Simulation summary

r²SCAN predicts that rhombohedral copper tin sulfide (Cu3Sn3S8) (No. 166) has a mean Bader basin volume (Cu) of 13.3 Å³, a mean Bader basin volume (Sn) of 14.6 Å³ and a mean Bader basin volume (S) of 24.1 Å³.
r2SCAN+rVV10 predicts that triclinic C11H10O4 (No. 2) has a mean Bader basin volume (C) of 9.4 Å³, a mean Bader basin volume (H) of 5.9 Å³ and a mean Bader basin volume (O) of 15.6 Å³.
r²SCAN predicts that hexagonal Y-Mg-Rh compound YMgRh (No. 189) has a mean Bader basin volume (Y) of 16.6 Å³, a mean Bader basin volume (Mg) of 7.3 Å³ and a mean Bader basin volume (Rh) of 37.8 Å³.
r2SCAN+U+rVV10 predicts that triclinic CuFe2I6Br2 (No. 2) has a mean Bader basin volume (Cu) of 13.9 Å³, a mean Bader basin volume (Fe) of 13.9 Å³, a mean Bader basin volume (I) of 44.0 Å³ and a mean Bader basin volume (Br) of 41.1 Å³.
r2SCAN+U gives CaMo2O4 (Fd-3m) a mean Bader basin volume (Ca) of 13.7 Å³, a mean Bader basin volume (Mo) of 12.9 Å³ and a mean Bader basin volume (O) of 14.0 Å³.
r²SCAN gives Heusler DyAu2In a mean Bader basin volume (Dy) of 15.5 Å³, a mean Bader basin volume (Au) of 24.4 Å³ and a mean Bader basin volume (In) of 19.0 Å³.
r²SCAN predicts that LaAg4Au (F-43m) has a mean Bader basin volume (La) of 21.3 Å³, a mean Bader basin volume (Ag) of 18.6 Å³ and a mean Bader basin volume (Au) of 25.8 Å³.
r²SCAN predicts that B2 TiOs (Pm-3m) has a mean Bader basin volume (Ti) of 8.6 Å³ and a mean Bader basin volume (Os) of 20.7 Å³.
r2SCAN+rVV10 predicts that C2H8Br3CuNO (P-1) has a mean Bader basin volume (N) of 12.2 Å³, a mean Bader basin volume (H) of 4.6 Å³, a mean Bader basin volume (Cu) of 12.5 Å³, a mean Bader basin volume (C) of 7.7 Å³, a mean Bader basin volume (O) of 16.1 Å³ and a mean Bader basin volume (Br) of 35.2 Å³.
r²SCAN gives monoclinic Ni-Ag-Zn compound NiAgZn4 (No. 12) a mean Bader basin volume (Ni) of 12.9 Å³, a mean Bader basin volume (Ag) of 17.3 Å³ and a mean Bader basin volume (Zn) of 13.0 Å³.
r²SCAN predicts that Pd3CuAs (P21/m) has a mean Bader basin volume (Pd) of 15.7 Å³, a mean Bader basin volume (Cu) of 11.3 Å³ and a mean Bader basin volume (As) of 14.7 Å³.
r2SCAN+rVV10 gives tetragonal CuGa3As2Te2 (No. 115) a mean Bader basin volume (Cu) of 16.3 Å³, a mean Bader basin volume (Ga) of 17.3 Å³, a mean Bader basin volume (As) of 29.3 Å³ and a mean Bader basin volume (Te) of 35.1 Å³.